First-principles data

With DFT (PBEsol), we obtain for LaInSc2O6 (R3) (on the lattice of LaYSc2O6) a ⟨dNN⟩ of 2.137 angstrom and a mean distance between the indium site and the 6 closest atoms of 2.252 angstrom.
With DFT (PBEsol), we obtain for a two-dimensional structure of HfMoSe2Te2 a ⟨dNN⟩ of 2.628 angstrom, a vertical distance between the top and bottom atoms of 3.548 angstrom, a lattice parameter a of 3.560 angstrom, a length of lattice vector b of 6.117 angstrom and a mean distance between the molybdenum site and the 6 closest atoms of 2.661 angstrom.
With PBE+D3(BJ), we obtain for S2Ta (P63mc) (fixed TaSe2 cell) a ⟨dNN⟩ of 2.504 angstrom and a mean distance between the sulfur site and the 3 closest atoms of 2.504 angstrom.
Calculations on C2CrMo2Nb (P3m1) (fixed TaNbMo2C2 cell) with DFT (PBEsol) yield a ⟨dNN⟩ of 2.101 angstrom and a mean distance between the chromium site and the 3 closest atoms of 2.024 angstrom.
Calculations on a two-dimensional structure of NbReS4 with DFT (PBEsol) yield a ⟨dNN⟩ of 2.387 angstrom, a vertical distance between the top and bottom atoms of 3.164 angstrom, a lattice parameter a of 5.485 angstrom, a length of lattice vector b of 6.342 angstrom and a mean distance between the niobium site and the 6 closest atoms of 2.441 angstrom.
With rVV10, we obtain for Al2ClN (P3m1) (fixed Ga2NCl cell) a ⟨dNN⟩ of 2.232 angstrom and a mean distance between the aluminum site and the 3 closest atoms of 2.232 angstrom.
Calculations on Co3Ge2SiTi3 (P-6) ([1-100] axis strained by +3.6%, remaining dimensions unchanged) with r2SCAN meta-GGA yield a ⟨dNN⟩ of 2.429 angstrom, a min. Si–1NN distance of 2.313 angstrom and a d_max from Si to its first coordination shell of 2.600 angstrom.
With DFT (PBEsol), we obtain for PtIrGeSi (P4mm) (on the lattice of PtNiGeSi) a ⟨dNN⟩ of 2.388 angstrom and a mean distance between the iridium site and the 6 closest atoms of 2.477 angstrom.